Relaxed structures from a DFT study of Sn on Ga's site at the Ga core of the 90° Shockley partial in GaAs (F-43m)

They can include metastable forms and reference structures, such as a clean host or a free molecule. Learned potentials proposed many of the starting structures, and made any amorphous part.

The defect in the dipole's cell (As288Ga287Sn, charge +1), relaxed in r2SCAN:
576
Lattice="19.6274 -19.6999 0.0151 21.968 19.6999 -0.0305 0 0 16.0337" pbc="T T T"
As 20.429 -16.826 0.01
Ga 22.719 -15.996 0.01
As 15.68 -13.532 0.01
As 22.622 -13.54 0.007
Ga 18.002 -12.712 0.011
As 10.981 -10.253 0.021
As 17.971 -10.252 0.007
Ga 20.29 -9.437 0.005
As 20.327 -6.977 0.005
As 27.201 -6.99 -0.002
Ga 15.705 -6.153 0
Ga 22.644 -6.154 0.001
Ga 29.504 -6.201 0.017
Ga 8.594 -6.122 0.016
As 8.498 -3.664 0.017
As 22.768 -3.693 -0.001
As 29.562 -3.743 0.011
Ga 3.807 -2.866 0.014
Ga 18.2 -2.876 -0.002
As 18.553 -0.43 -0.001
Ga 1.1 0.415 0.022
As 35.446 2.826 0.003
As 21.151 2.874 -0.007
Ga 23.483 3.712 -0.008
Ga 37.757 3.71 -0.012
Ga 16.689 3.764 -0.003
As 30.604 6.106 0.03
As 16.716 6.195 0.002
As 23.587 6.166 -0.004
Ga 19.014 6.998 -0.004
Ga 25.917 6.978 0.001
Ga 32.941 6.957 -0.001
As 12.132 9.413 -0.015
As 19.026 9.441 0.001
As 25.949 9.438 -0.002
Ga 14.429 10.205 0.024
Ga 21.324 10.267 -0.007
Ga 28.275 10.26 0.01
As 21.281 12.721 -0.011
As 28.246 12.724 -0.006
Ga 16.687 13.463 -0.01
Ga 23.584 13.544 -0.013
As 23.471 15.998 -0.022
Ga 18.848 16.798 -0.021
As 3.443 -0.416 0.079
Ga 7.873 0.397 0.056
Ga 30.59 3.621 0.085
As 14.403 12.643 0.067
Ga 31.872 -3.017 0.215
Sn 13.817 0.578 0.22
As 32.43 -0.627 0.724
Ga 11.405 0.612 1.442
As 34.723 -0.617 1.741
Ga 12.176 -6.067 1.945
As 12.234 -3.579 1.858
As 28.794 -0.475 1.947
Ga 24.338 0.429 1.93
As 10.956 2.977 1.902
Ga 8.696 7.015 1.946
As 16.981 -16.817 2.011
Ga 19.286 -15.986 2.016
As 19.17 -13.534 2.012
As 26.042 -13.505 1.988
Ga 14.473 -12.746 2.016
Ga 21.475 -12.716 2.009
As 14.468 -10.264 2.009
As 21.44 -10.261 2.006
As 28.304 -10.256 1.988
Ga 30.613 -9.507 2
Ga 9.817 -9.394 2.03
Ga 16.803 -9.439 2.014
Ga 23.741 -9.434 2.006
As 30.605 -7.08 2.006
As 16.844 -6.97 2.018
As 23.77 -6.982 2.004
As 9.826 -6.901 2.017
Ga 19.181 -6.158 2.01
Ga 26.074 -6.175 1.999
As 5.021 -3.671 2.027
As 19.311 -3.695 2.015
As 26.168 -3.718 1.996
Ga 35.105 -3.036 2.007
Ga 14.68 -2.86 1.99
Ga 21.65 -2.859 1.999
Ga 28.472 -2.932 2.011
As 21.983 -0.411 1.984
Ga 17.544 0.428 2.028
Ga 39.27 0.431 1.971
As 4.234 2.872 2
As 17.729 2.878 2.009
As 24.643 2.875 1.986
Ga 34.157 3.574 2.008
Ga 20.038 3.706 2.002
Ga 27.015 3.672 1.996
Ga 6.485 3.756 1.962
Ga 13.211 3.841 1.995
As 27.092 6.141 1.999
As 34.103 6.074 1.995
As 20.133 6.159 2.002
As 13.266 6.253 2.003
Ga 29.439 6.944 2.04
Ga 15.578 6.987 2.01
Ga 22.442 6.991 2.001
As 15.581 9.421 2.024
As 22.474 9.448 2
As 29.464 9.431 2.014
Ga 17.872 10.242 2.007
Ga 24.789 10.273 2
As 17.831 12.688 2.006
As 24.761 12.733 1.995
Ga 20.116 13.523 1.995
Ga 27.078 13.568 2.001
As 20.003 15.976 1.983
Ga 22.283 16.816 1.98
As 21.955 19.272 1.986
Ga 32.89 -6.303 2.114
Ga 7.339 -2.794 2.063
As 15.263 -0.449 2.131
Ga 4.637 0.424 2.069
As 31.711 2.772 2.137
As 32.854 -3.873 2.238
As 7.023 -0.34 2.208
Ga 31.037 0.398 2.453
As 11.761 -0.383 3.683
Ga 11.172 -2.783 3.921
As 38.074 -0.43 3.914
Ga 27.651 0.407 3.901
Ga 35.691 0.415 3.879
As 9.842 6.244 3.944
As 20.438 -16.825 4.018
Ga 22.728 -15.994 4.022
As 15.677 -13.544 4.015
As 22.617 -13.545 4.014
Ga 18 -12.721 4.014
Ga 24.906 -12.721 4.008
As 10.982 -10.263 4.027
As 17.973 -10.262 4.013
As 24.864 -10.276 4.007
Ga 27.158 -9.477 3.997
Ga 13.305 -9.394 4.006
Ga 20.291 -9.443 4.01
As 20.33 -6.985 4.009
As 27.158 -7.045 4.004
As 13.325 -6.903 3.985
Ga 29.467 -6.334 4.01
Ga 22.643 -6.155 4.005
Ga 15.684 -6.125 4.023
Ga 8.67 -6.009 4.029
As 29.461 -3.919 3.999
As 36.236 -3.769 4.031
As 15.786 -3.658 4.039
As 22.764 -3.699 4.001
As 8.689 -3.499 4.032
Ga 3.781 -2.878 4.02
Ga 18.169 -2.853 4.015
Ga 25.078 -2.875 3.996
As 3.438 -0.424 4.021
As 25.353 -0.422 3.972
Ga 1.121 0.421 3.996
Ga 20.887 0.423 4.021
As 28.153 2.83 4.024
As 14.292 2.875 3.961
As 21.163 2.874 4.003
As 35.416 2.857 3.996
As 7.566 2.998 3.992
Ga 16.59 3.693 4.007
Ga 23.495 3.707 3.994
Ga 37.754 3.698 3.978
Ga 9.84 3.818 3.952
As 16.684 6.143 4.012
As 23.6 6.167 3.999
Ga 32.942 6.943 4.008
Ga 12.132 7.026 4.009
Ga 18.986 6.965 4.005
Ga 25.931 6.99 4.001
As 12.127 9.45 4.009
As 19.012 9.415 4.006
As 25.971 9.459 4
Ga 14.439 10.195 4.037
Ga 21.31 10.252 4.004
Ga 28.302 10.3 4.01
As 21.271 12.706 3.999
As 28.304 12.784 3.999
Ga 16.688 13.481 4.018
Ga 23.572 13.532 3.996
As 23.454 15.986 3.987
Ga 18.85 16.818 3.98
As 18.535 -0.408 4.076
Ga 14.057 0.411 4.069
Ga 30.573 3.612 4.132
As 30.598 6.098 4.073
As 14.422 12.623 4.077
Ga 31.67 -3.044 4.242
Ga 8.061 0.61 4.294
As 31.156 -0.64 4.77
Ga 10.292 0.606 5.351
As 28.854 -0.623 5.76
As 34.777 -0.481 5.927
Ga 39.248 0.419 5.928
As 10.94 2.925 5.912
As 16.959 -16.825 6.016
Ga 19.271 -15.998 6.02
As 19.161 -13.543 6.021
As 26.041 -13.503 6.026
Ga 14.51 -12.704 6.019
Ga 21.468 -12.725 6.02
As 21.431 -10.269 6.017
As 28.307 -10.257 6.002
As 14.486 -10.236 6.006
Ga 30.607 -9.48 6.03
Ga 9.818 -9.396 6.03
Ga 16.818 -9.43 6.015
Ga 23.732 -9.445 6.009
As 30.602 -7.052 6.038
As 16.858 -6.971 6.011
As 23.756 -6.995 6.011
As 9.827 -6.904 6.03
Ga 19.191 -6.156 6.011
Ga 26.06 -6.204 6.01
Ga 12.173 -6.06 6.009
As 26.129 -3.757 6.009
As 4.997 -3.701 6.015
As 19.321 -3.699 6.007
As 12.227 -3.57 6.01
Ga 28.427 -3.027 5.984
Ga 21.658 -2.865 6.007
Ga 35.078 -2.945 6.017
Ga 7.3 -2.812 6.019
As 21.996 -0.418 6.016
Ga 24.314 0.44 5.996
As 4.23 2.877 6.014
As 17.702 2.866 6.011
As 24.626 2.884 6.007
Ga 13.229 3.721 5.976
Ga 20.021 3.692 6.003
Ga 26.982 3.701 6
Ga 34.236 3.69 6.037
Ga 6.491 3.758 6.023
As 20.126 6.149 6.008
As 13.257 6.167 5.99
As 27.08 6.161 6.013
As 34.156 6.153 6.011
Ga 8.702 7.007 5.968
Ga 15.556 6.963 6.018
Ga 22.439 6.979 6.003
Ga 29.424 6.973 6.049
As 15.575 9.402 6.037
As 22.47 9.436 6.005
As 29.458 9.45 6.022
Ga 17.87 10.222 6.011
Ga 24.786 10.258 6.004
As 17.839 12.667 6.009
As 24.751 12.716 5.999
Ga 20.116 13.529 6.001
Ga 27.066 13.545 5.998
As 20.004 15.986 5.989
Ga 22.286 16.825 5.99
As 21.972 19.284 5.966
Ga 32.898 -6.291 6.092
Ga 14.638 -2.788 6.057
As 6.745 -0.402 6.098
Ga 4.464 0.414 6.057
Ga 17.333 0.423 6.069
As 32.867 -3.858 6.172
As 14.937 -0.337 6.202
As 31.91 2.824 6.151
Ga 32.552 0.443 6.46
As 10.191 -0.391 7.647
Ga 10.809 -2.779 7.915
As 25.514 -0.421 7.935
Ga 27.906 0.419 7.895
Ga 35.93 0.391 7.882
Ga 9.867 3.776 7.93
As 20.429 -16.826 8.027
Ga 22.719 -15.996 8.028
As 15.68 -13.532 8.027
As 22.622 -13.54 8.024
Ga 18.002 -12.713 8.028
Ga 24.902 -12.679 8.017
As 10.982 -10.252 8.038
As 17.972 -10.254 8.024
As 24.877 -10.236 8.016
Ga 13.315 -9.419 8.015
Ga 20.29 -9.437 8.022
Ga 27.18 -9.436 8.005
As 20.327 -6.977 8.021
As 27.201 -6.989 8.015
As 13.356 -6.945 7.991
Ga 22.644 -6.154 8.017
Ga 29.504 -6.199 8.034
Ga 8.594 -6.119 8.034
Ga 15.704 -6.145 8.015
As 36.227 -3.795 8.004
As 8.5 -3.661 8.035
As 15.834 -3.688 8.009
As 22.768 -3.693 8.015
As 29.562 -3.742 8.028
Ga 3.807 -2.866 8.032
Ga 18.194 -2.87 8.014
Ga 25.088 -2.863 8.008
As 18.542 -0.425 8.011
As 38.224 -0.438 7.965
Ga 1.102 0.415 8.039
Ga 20.863 0.424 7.996
As 35.445 2.826 8.02
As 7.627 2.88 8
As 21.148 2.872 8.01
As 28.19 2.858 7.981
As 14.363 3 8.004
Ga 23.479 3.711 8.008
Ga 37.757 3.71 8.005
Ga 16.645 3.755 8.014
As 30.604 6.106 8.047
As 9.839 6.207 7.962
As 16.714 6.188 8.02
As 23.586 6.165 8.013
Ga 12.136 6.983 7.991
Ga 19.008 6.994 8.013
Ga 25.916 6.978 8.018
Ga 32.941 6.958 8.016
As 12.133 9.412 8.002
As 19.025 9.439 8.018
As 25.949 9.438 8.015
Ga 14.429 10.206 8.041
Ga 21.322 10.266 8.01
Ga 28.274 10.261 8.027
As 21.281 12.72 8.006
As 28.246 12.725 8.011
Ga 16.687 13.464 8.006
Ga 23.583 13.544 8.004
As 23.472 15.998 7.995
Ga 18.848 16.798 7.996
As 3.444 -0.416 8.096
Ga 7.9 0.4 8.079
Ga 30.59 3.621 8.101
As 14.403 12.644 8.084
Ga 31.872 -3.016 8.231
Ga 13.885 0.619 8.281
As 32.43 -0.627 8.741
Ga 11.64 0.613 9.319
As 34.723 -0.617 9.758
As 12.24 -3.569 9.868
Ga 24.339 0.429 9.944
As 10.97 2.933 9.912
As 16.981 -16.817 10.028
Ga 19.285 -15.986 10.032
As 19.17 -13.534 10.029
As 26.043 -13.506 10.005
Ga 14.473 -12.746 10.033
Ga 21.475 -12.715 10.026
As 14.467 -10.263 10.026
As 21.44 -10.26 10.023
As 28.304 -10.257 10.004
Ga 30.612 -9.505 10.014
Ga 9.818 -9.39 10.046
Ga 16.803 -9.44 10.029
Ga 23.74 -9.434 10.023
As 30.604 -7.079 10.022
As 16.845 -6.972 10.03
As 23.77 -6.981 10.021
As 9.829 -6.897 10.033
Ga 19.181 -6.157 10.026
Ga 26.074 -6.174 10.017
Ga 12.178 -6.054 9.96
As 5.023 -3.67 10.044
As 19.312 -3.695 10.028
As 26.168 -3.717 10.013
Ga 35.105 -3.036 10.024
Ga 21.649 -2.859 10.015
Ga 28.471 -2.932 10.029
Ga 14.682 -2.815 9.989
As 28.794 -0.475 9.964
As 21.985 -0.411 9.992
Ga 17.51 0.416 10.039
Ga 39.269 0.431 9.988
As 4.235 2.872 10.017
As 17.724 2.871 10.015
As 24.643 2.875 10.001
Ga 34.157 3.574 10.025
Ga 20.028 3.703 10.016
Ga 27.015 3.673 10.013
Ga 6.487 3.754 9.977
Ga 13.21 3.827 9.976
As 27.092 6.141 10.016
As 34.102 6.074 10.011
As 13.272 6.242 10.015
As 20.132 6.156 10.017
Ga 8.699 7.013 9.961
Ga 15.576 6.989 10.023
Ga 22.441 6.99 10.017
As 15.582 9.422 10.04
As 22.474 9.447 10.016
As 29.464 9.433 10.031
Ga 17.872 10.242 10.023
Ga 24.789 10.273 10.017
As 17.832 12.688 10.022
As 24.761 12.733 10.012
Ga 20.116 13.524 10.012
Ga 27.078 13.569 10.018
As 20.003 15.976 10
Ga 22.283 16.816 9.997
As 21.954 19.272 10.002
Ga 32.89 -6.303 10.13
Ga 7.341 -2.793 10.081
As 15.221 -0.405 10.055
Ga 4.642 0.424 10.084
Ga 29.44 6.945 10.057
As 7.027 -0.34 10.223
As 31.71 2.772 10.154
As 32.854 -3.872 10.255
Ga 31.037 0.398 10.47
As 11.749 -0.358 11.653
Ga 11.185 -2.753 11.925
As 38.074 -0.43 11.931
Ga 27.65 0.407 11.918
Ga 35.691 0.415 11.896
Ga 9.853 3.806 11.937
As 20.437 -16.825 12.035
Ga 22.727 -15.994 12.037
As 15.677 -13.544 12.032
As 22.617 -13.545 12.031
Ga 18 -12.72 12.031
Ga 24.906 -12.721 12.023
As 10.982 -10.262 12.043
As 17.972 -10.261 12.029
As 24.864 -10.276 12.024
Ga 27.158 -9.477 12.013
Ga 13.305 -9.391 12.022
Ga 20.291 -9.443 12.027
As 20.329 -6.985 12.025
As 27.158 -7.044 12.021
As 13.324 -6.901 11.999
Ga 29.467 -6.334 12.027
Ga 22.642 -6.155 12.022
Ga 15.685 -6.126 12.031
Ga 8.673 -6.004 12.043
As 29.46 -3.919 12.016
As 36.236 -3.768 12.048
As 15.788 -3.659 12.03
As 22.763 -3.699 12.017
As 8.698 -3.495 12.047
Ga 3.781 -2.878 12.035
Ga 18.171 -2.857 12.03
Ga 25.078 -2.875 12.013
As 3.437 -0.424 12.034
As 25.352 -0.421 11.987
Ga 1.121 0.421 12.011
Ga 14.046 0.408 12.012
Ga 20.897 0.424 12.029
As 28.153 2.83 12.04
As 14.291 2.875 11.963
As 21.165 2.875 12.014
As 35.416 2.857 12.012
As 7.572 2.999 12.007
Ga 16.587 3.692 12.007
Ga 23.497 3.708 12.009
Ga 37.754 3.699 11.995
As 16.685 6.143 12.024
As 9.844 6.235 11.957
As 23.601 6.168 12.015
Ga 32.943 6.944 12.025
Ga 12.13 7.029 12.008
Ga 18.986 6.965 12.019
Ga 25.931 6.991 12.017
As 19.013 9.415 12.022
As 12.127 9.452 12.022
As 25.972 9.46 12.017
Ga 21.311 10.252 12.02
Ga 28.303 10.302 12.026
As 21.271 12.707 12.016
As 28.307 12.786 12.016
Ga 16.688 13.482 12.034
Ga 23.572 13.532 12.012
As 23.454 15.986 12.003
Ga 18.85 16.818 11.996
As 18.551 -0.413 12.07
Ga 30.573 3.613 12.149
As 30.599 6.099 12.089
Ga 14.439 10.196 12.052
As 14.422 12.624 12.094
Ga 31.669 -3.044 12.259
Ga 8.057 0.61 12.309
As 31.156 -0.64 12.787
Ga 10.3 0.613 13.342
As 28.853 -0.623 13.777
As 34.777 -0.481 13.943
Ga 39.247 0.419 13.945
As 10.939 2.929 13.924
Ga 13.214 3.748 13.947
As 16.959 -16.825 14.033
Ga 19.271 -15.998 14.037
As 19.16 -13.542 14.038
As 26.041 -13.503 14.041
Ga 14.51 -12.704 14.036
Ga 21.468 -12.724 14.037
As 21.431 -10.269 14.034
As 28.307 -10.258 14.017
As 14.486 -10.236 14.022
Ga 30.607 -9.482 14.044
Ga 9.819 -9.397 14.046
Ga 16.818 -9.429 14.031
Ga 23.732 -9.445 14.026
As 16.857 -6.968 14.025
As 23.756 -6.995 14.028
As 9.827 -6.904 14.044
Ga 19.191 -6.157 14.028
Ga 26.06 -6.204 14.026
Ga 12.173 -6.062 14.024
As 26.128 -3.757 14.026
As 4.996 -3.702 14.032
As 19.322 -3.7 14.023
As 12.221 -3.569 14.021
Ga 28.427 -3.027 14.001
Ga 21.659 -2.864 14.024
Ga 35.078 -2.945 14.034
Ga 7.301 -2.817 14.028
As 21.997 -0.417 14.031
Ga 24.316 0.441 14.013
As 4.229 2.877 14.03
As 17.712 2.876 14.016
As 24.627 2.885 14.023
Ga 20.034 3.697 14.016
Ga 26.982 3.701 14.017
Ga 6.491 3.758 14.033
As 13.255 6.186 13.998
As 20.129 6.153 14.023
As 27.081 6.162 14.029
As 34.156 6.153 14.028
Ga 8.703 7.005 13.976
Ga 15.56 6.965 14.028
Ga 22.442 6.98 14.019
As 22.471 9.437 14.022
As 29.458 9.45 14.039
Ga 17.871 10.223 14.026
Ga 24.787 10.258 14.02
As 17.839 12.668 14.026
As 24.751 12.716 14.015
Ga 20.117 13.529 14.018
Ga 27.066 13.545 14.013
As 20.004 15.987 14.005
Ga 22.286 16.825 14.006
As 21.972 19.284 13.982
As 30.603 -7.053 14.054
Ga 32.898 -6.291 14.108
Ga 14.641 -2.844 14.058
As 6.737 -0.407 14.106
As 15.023 -0.391 14.097
Ga 4.457 0.415 14.071
Ga 17.405 0.434 14.069
Ga 34.236 3.69 14.054
Ga 29.424 6.973 14.065
As 15.576 9.404 14.053
As 32.867 -3.858 14.189
As 31.91 2.824 14.168
Ga 32.552 0.442 14.477
As 10.168 -0.399 15.662
Ga 10.81 -2.79 15.938
Ga 27.906 0.419 15.913
Ga 35.93 0.39 15.899
Ga 9.854 3.783 15.929
Ga 24.902 -12.679 16.033
As 24.877 -10.236 16.032
Ga 13.315 -9.422 16.031
Ga 27.18 -9.437 16.021
As 13.355 -6.947 16.007
As 36.227 -3.796 16.021
As 15.836 -3.693 16.029
Ga 25.088 -2.863 16.025
As 25.513 -0.421 15.954
As 38.225 -0.438 15.982
Ga 20.875 0.426 16.016
As 7.62 2.878 16.016
As 28.189 2.858 15.998
As 14.365 3.108 16.01
As 9.835 6.212 15.977
Ga 12.132 6.985 16.006
